Compound  System  Functional  Remark  ¹⁷O C_Q [MHz]
low-density a-InGaZnO$_4$ model with ρ = 4.75 g·cm⁻³  O atom (bonded to 3 In and 1 Zn; 2.71 Å from the defect) at an O vacancy holding one H (charge +1; as H on metal; the missing O was bonded to 2 In and 1 Zn; nearest metals In at 1.7 Å, In at 2.4 Å, Ga at 3.1 Å, Zn at 3.3 Å and In at 3.6 Å)  LAK on r²SCAN geometries  such values missed their lab check; a learned potential made the glass  -1.99